Simulation summary

With r2SCAN+rVV10, we obtain for MgHfSe3 (Cmc21) a theoretical bandgap in the monolayer limit of 1.73 eV and a theoretical single-layer band gap including spin-orbit interaction of 1.63 eV. Calculations on the (001) surface plane of Ca₂TiO₄ (Fddd, orthorhombic) (top layer 2 O, then Ca₂Ti, from the bulk band edges) with r2SCAN meta-GGA yield an E_vac − E_CBM of 2.66 eV. With r2SCAN meta-GGA, we obtain for a randomly mixed alloy of Sr₀.₅Ba₁.₅ZnWO₆ (Fm-3m, cubic) an average nearest-neighbor distance d(Ba–O) of 2.87 Å and an average nearest-neighbor distance d(Sr–O) of 2.83 Å. With r2SCAN+rVV10, we obtain for Ba₂AsSe₃Br (Pnma, orthorhombic) a d_NN(As–Se) of 2.38 Å, a d_NN(Ba–Se) of 3.24 Å and a d_NN(Ba–Br) of 3.29 Å. With r2SCAN with HSE06 band edges, we obtain for V_Sn in ZnSn₂O₅ (Cmcm, orthorhombic) (remark: further charges may be stable) an unpaired-spin count for q = +2 of 0.00, an unpaired-spin count for q = +1 of 1, an unpaired-spin count for q = 0 of 0.00, an unpaired-spin count for q = -1 of 1, an unpaired-spin count for q = -2 of 0.00 and an unpaired-spin count for q = -3 of 1. With r2SCAN meta-GGA, we obtain for the (100) surface of juangodoyite Na2Cu(CO3)2 (P21/c) (ending in NaO over O) a local moment on the copper atoms nearest the surface of 0.66 Bohr magnetons. With r2SCAN+rVV10, we obtain for a randomly mixed alloy of Al₀.₈₉₂In₀.₁₀₈P (F-43m, cubic) an enthalpy of mixing of 4.1 meV per atom, an interaction parameter Ω of 0.085 eV per shared site, a crystallographic density D_x of 2.68 g/cc and a departure of the cell volume from Vegard's law (positive if larger) of -0.2 %. Calculations on the (210) surface plane of rocksalt sodium chloride (Fm-3m, cubic) (top layer NaCl, then NaCl) with r2SCAN meta-GGA yield an out-of-plane displacement of outer sodium atoms (positive away from the slab centre) of -0.12 Å and an out-of-plane displacement of outer chlorine atoms (positive away from the slab centre) of 0.03 Å. Calculations on Mg_Al in ordered CuGa₀.₅Al₀.₅O₂ (P-3m1, trigonal) (growth conditions giving the lowest defect formation energy) with r2SCAN with HSE06 band edges (remark: further charges may be stable) yield a midgap formation energy of -0.23 eV. Calculations on diffusion of In-site Zn via In vacancies in bixbyite indium(III) oxide (Ia-3, cubic) (q=-4) with r2SCAN meta-GGA (remark: The guest and the vacancy have formal charges of one sign, so they may repel, and be kept together only by the definition) yield a barrier to long-range migration in three dimensions of 1.98 eV and a highest saddle-point energy for solute jumps of 1.44 eV. With r2SCAN+rVV10 with HSE06 band edges, we obtain for Mg on Ga's site in zinc-blende GaSb (F-43m) (in the growth that favours it most) a midgap formation energy of 0.36 eV. Calculations on Niᵢ in rocksalt magnesium oxide with r2SCAN with HSE06 band edges (remark: further charges may be stable) yield an unpaired-spin count for q = +2 of 2, an unpaired-spin count for q = +1 of 1 and an unpaired-spin count for q = 0 of 0.00. With r2SCAN+rVV10, we obtain for Cu2RhCl6 (P-1) a magnetization of 0.063 T and a spin polarisation P(E_F) of -100 %. Calculations on Hᵢ in Hf₂ZrPt₄Sb₄ (I-42m, tetragonal) (growth conditions giving the lowest defect formation energy) with r2SCAN with HSE06 band edges yield a defect formation energy of the +1 charge state for E_F at the valence band edge of 0.70 eV, a defect formation energy of the 0 charge state for E_F at the valence band edge of 2.13 eV and a defect formation energy of the -1 charge state for E_F at the valence band edge of 2.67 eV. Calculations on N on O's site in gamma-BiB3O6 (P21/c) (site 4e at 0.15 0.63 0.62) with HSE06 hybrid DFT yield a charge-state transition level (+2/+1) referenced to the VBM of 0.05 eV, a charge-state transition level (+2/+1) under the CBM of 4.88 eV, a charge-state transition level (+1/0) referenced to the VBM of 1.21 eV, a charge-state transition level (+1/0) under the CBM of 3.73 eV, a charge-state transition level (0/-1) referenced to the VBM of 1.95 eV and a charge-state transition level (0/-1) under the CBM of 2.99 eV. With r2SCAN meta-GGA, we obtain for the (0001) surface plane of Cs₂Cu₃ZrF₁₂ (R-3m, rhombohedral) (top layer Cs, then 3 F and, on the other side, top layer 3 F, then 3 Cu) an average surface energy of the two slab faces of 0.19 J m⁻², a bulk CBM minus lowest unoccupied surface-state energy of 0.29 eV and a mean tensile surface stress averaged over in-plane directions of 0.1 N/m. With r2SCAN with HSE06 band edges, we obtain for Al on Mg's site in Mg3As2 (Ia-3) a charge-state transition level (+1/0) referenced to the VBM of 2.02 eV and a charge-state transition level (+1/0) under the CBM of 0.03 eV. Calculations on Si_Al in wurtzite aluminum antimonide (P6₃mc, hexagonal) (growth conditions giving the lowest defect formation energy) with r2SCAN+rVV10 with HSE06 band edges yield a midgap formation energy of 1.00 eV. With r2SCAN with HSE06 band edges, we obtain for Sr_K in KNaS (Pnma, orthorhombic) (growth conditions giving the lowest defect formation energy) (remark: further charges may be stable) a defect formation energy of the +1 charge state for E_F at the valence band edge of -2.22 eV and a defect formation energy of the 0 charge state for E_F at the valence band edge of 1.32 eV. With r2SCAN with HSE06 band edges, we obtain for Si_Al in TiFeIrAl (F-43m, cubic) (growth conditions giving the lowest defect formation energy) a defect formation energy of the +1 charge state for E_F at the valence band edge of -0.27 eV and a defect formation energy of the 0 charge state for E_F at the valence band edge of 1.34 eV. Calculations on F_S in La₃ZnAlS₇ (P6₃, hexagonal) (6c site (0.1, 0.58, 0.27), most favorable growth conditions for this defect) with r2SCAN with HSE06 band edges yield a defect formation energy of the +1 charge state for E_F at the valence band edge of -1.32 eV and a defect formation energy of the -1 charge state for E_F at the valence band edge of 4.14 eV. Calculations on the (100) surface plane of titanium triselenide (TiSe₃) (P2₁/m, monoclinic) (top layer Se, then Se and Ti) with r2SCAN+rVV10 yield a directionally averaged tensile surface stress of -0.1 N/m. With r2SCAN with HSE06 band edges, we obtain for B_Si in BaRh₂Si₉ (C2/c, monoclinic) (4e (0, 0.75, 0.25), under optimal growth conditions for forming this defect) a midgap formation energy of 0.86 eV. Calculations on V_Sb in Hf₂Pd₂AlSb (I-42d, tetragonal) (growth conditions giving the lowest defect formation energy) with r2SCAN with HSE06 band edges yield a midgap formation energy of 3.48 eV. Calculations on the (010) surface plane of RuB2-type osmium diboride (top layer half a plane of Os, then B) with r2SCAN meta-GGA yield a directionally averaged tensile surface stress of 1.9 N/m. With r2SCAN+rVV10, we obtain for the (001) surface of SiTe2 (I-42d) (ending in 2 Te over Si, from the bulk band edges) an E_vac − E_CBM of 4.26 eV. Calculations on NaCl-type barium oxide with r2SCAN meta-GGA yield an E_above_hull of 0.0 meV per atom, a cohesive energy of the solid of 5.20 eV/atom and a crystallographic density D_x of 5.98 g/cc. As measured, it has a cohesive energy of 983 kJ/mol (298.15 K, enthalpy of atomisation at 298 K) and a density of 5.992 g/cm³ (rock salt, 298 K, X-ray density). With HSE06 hybrid DFT, we obtain for the (100) surface of half-Heusler ScNiBi (F-43m) (ending in Ni over ScBi, from the bulk band edges) an IP of 3.56 eV. Calculations on the (100) surface of sillimanite (Al2SiO5) (Pnma) (ending in 2 O over AlSi, from the bulk band edges) with HSE06 hybrid DFT yield an IP of 10.08 eV. Calculations on the (110) surface plane of Sc₄MgPd₅ (P4/mmm, tetragonal) (top layer Sc₄MgPd₅, then Sc₄MgPd₅) with r2SCAN meta-GGA yield a specific surface energy of 1.26 J m⁻². With r2SCAN+rVV10, we obtain for NiPt₃O₈ (R-3m, rhombohedral) an exfoliation energy (E_exf) of 25.5 meV Å⁻², an E_exf per atom of 68 meV per atom and an exfoliation energy from a more stable stacking of 27.5 meV Å⁻². With r2SCAN meta-GGA, we obtain for the (010) surface plane of orthorhombic silver aluminate (top layer O, then AgAl) a theoretical surface gap of 0.87 eV.